Simulation summary

| compound | system | method | remark | shortest Co–Co bond [Å] | maximum Co–Co bond length [Å] | cobalt–boron bond distance to the adsorbate [Å] |
|---|---|---|---|---|---|---|
| clean Co(0001) | surface Co atom (bonded to 9 Co, and to B of the adsorbate; level with the adsorbate-free surface's top heavy atom; one of 3 alike) beside reacted BCl3 (split into BCl (on Co) and 2 × Cl (on Co)), coverage 1.19 × 10¹⁴ cm⁻² | r2SCAN+rVV10 | other products may be lower | 2.41 | 2.48 | 2.02 |